DFT results

| crystal | symmetry | case | method | remark | result |
|---|---|---|---|---|---|
| trigonal Co₂VSi₆ | P3̄m1, No. 164 | tin substituting for silicon (next to 1 Co, 3 Si and 3 V), site fraction 1/24 | DFT (LDA) | doubtful: it includes the strain energy of another functional's geometry | substitution energy E_sub 1.15 eV |
| tetragonal HgCd₂Te₃ | I4̄m2, No. 119 | bismuth substituting for tellurium (next to 4 Cd), site fraction 1/15 | DFT-PBEsol | doubtful | net spin magnetisation per cell 0.238 μ_B; largest local magnetic moment (spin contribution) 0.044 μ_B |
| Ba2ZrTiO6 | Fm-3m | - | DFT-PBE | - | unit cell dimension a 8.250 angstrom |
| SiWO4 | Cmmm | (100) surface, 12.7 Å film | PET-OMAD-S (machine-learned potential) | - | γ_surf 1.79 J/m² |
| PbGeSi4C4Sn2 | Cm | - | PET-OMAD-S (machine-learned potential) | - | average volume per atom 16.9 Å^3/atom |
| hexagonal triiron nitride | P6₃22, No. 182 | neutral nitrogen vacancy defect, supercell of 24 atoms, under iron-rich conditions | DFT-PBE | - | ΔEf 0.57 eV |
| (1 0 0) orthorhombic AuCoSi₂ surface | Pmn2₁, No. 31 | 5.3-Å-thick slab | DFT-PBEsol | - | vacuum work function 4.69 eV |
| trigonal Ge₅Si | P3m1, No. 156 | neutral silicon antisite on the germanium site (site 2 of 5), supercell of 24 atoms, under germanium-rich conditions | vdW-DF | doubtful: it includes the strain energy of another functional's geometry | ΔEf -0.68 eV |
| (112̄0) rhombohedral ordered Hg₀.₄Zn₀.₆S surface | R3m, No. 160 | 7.8-Å-thick slab | HSEsol | - | E_vac − E_CBM 4.10 eV |
| Zr2InC MAX phase | P63/mmc | neutral N interstitial, 32-atom cell, from the pure elements | DFT-PBEsol | - | ΔEf -0.31 eV |
| KCuNb2O6 | R32 | neutral O vacancy (3-fold site), 40-atom cell, from the pure elements | DFT-PBE | - | ΔEf 4.44 eV |
| rhombohedral Li₂Si | R3̄m, No. 166 | - | r2SCAN+D3(BJ) | - | DOS within ~0.4 eV of EF 0.181 states/eV per atom |